DFT results

According to r²SCAN, a neutral Mg-on-Ca antisite (MgCa) in C14 CaMg2 (periodic cell with 36 atoms) has a mean outward relaxation of the nearest neighbours around the defect of -0.034 Å and a max. displacement of host atoms of 0.077 Å.
At the PBE+D3(BJ) level, a neutral Se-on-In antisite (site 3 of 4) in In4Se3S (space group P3m1) (32-atom cell) shows a mean outward relaxation of the nearest neighbours around the defect of 0.005 Å and a max. displacement of host atoms of 0.554 Å.
At the PBE+D3(BJ) level, a neutral Nb vacancy in 1T-NbS2 (space group P-3m1) (under +1% of biaxial strain in the (0001) plane, 27-atom cell) shows a mean outward relaxation of the nearest neighbours around the defect of -0.026 Å and a max. displacement of host atoms of 0.119 Å.
According to PBEsol, a neutral Te vacancy in PtTe2 (space group P-3m1) (27-atom cell) has a mean outward relaxation of the nearest neighbours around the defect of 0.118 Å and a max. displacement of host atoms of 0.189 Å.
At the PBEsol level, a neutral P-on-As antisite (PAs) (next to 1 Al and 3 In) in In4Al3P5As2 (space group Cm, No. 8) (periodic cell with 42 atoms) shows a mean outward relaxation of the nearest neighbours around the defect of -0.065 Å and a max. displacement of host atoms of 0.077 Å.
At the PBE level, a neutral Se vacancy (next to 3 Cd and 1 Zn) in Cd3Zn3S4Se2 (space group P3m1) (36-atom cell) shows a mean outward relaxation of the nearest neighbours around the defect of -0.345 Å and a max. displacement of host atoms of 0.581 Å.
At the PBEsol level, a neutral missing Si atom (VSi) (site 1 of 5) in Ge7Si5 (space group Cm, No. 8) (periodic cell with 36 atoms) shows a mean outward relaxation of the nearest neighbours around the defect of -0.307 Å and a max. displacement of host atoms of 0.478 Å.
At the PBE level, a neutral missing N atom (VN) (site 3 of 16) in Si9Ge3N16 (space group P1, No. 1) (periodic cell with 28 atoms) shows a mean outward relaxation of the nearest neighbours around the defect of -0.036 Å and a max. displacement of host atoms of 0.166 Å.